Computed values

| Crystal | Space group | Case | Functional | Remark | Result | experiment |
|---|---|---|---|---|---|---|
| 2H-silicon carbide | P63mc | (0001) plane strained biaxially by -0.75% | r2SCAN | - | calculated lowest direct bandgap 4.598 eV | unstrained SiC (cubic, F-43m): smallest direct gap = 6.0 eV (300 K) |
| SbB5P6 | Amm2 | on the lattice of AlB5P6 | GFN1-xTB (tight binding) | - | D(E) averaged from about 0.4 eV below to about 0.4 eV above EF 0.307 states/eV per atom | - |
| Ti2P2As3I3 | Cm | - | PET-OMat-S (machine-learned potential) | doubtful: it includes the strain energy of another functional's geometry | formation energy -0.26 eV per atom | - |
| Cd2ZnMg3S3Se3 | Cm | uniaxially strained by -1.5% along [010] | r2SCAN | - | me* 0.20 mₑ | - |